Computed values

Calculations on a Be_Ga-Be_Ga pair in gallium nitride (charge -1, spin 1/2, about Cs symmetry, nucleus: Ga with 4 N at 1.93 to 1.96 Å, 1.94 Å from the atom with the most spin, mean of 2 alike) with DFT-HSE06 (remark: the isotropic part lacks core polarization) yield a gallium-69 hyperfine parameter along the principal axis of weakest coupling of -105 MHz, a ⁶⁹Ga principal hyperfine coupling constant (second largest in magnitude) of -109 MHz and a gallium-69 hyperfine parameter along the principal axis of strongest coupling of -110 MHz.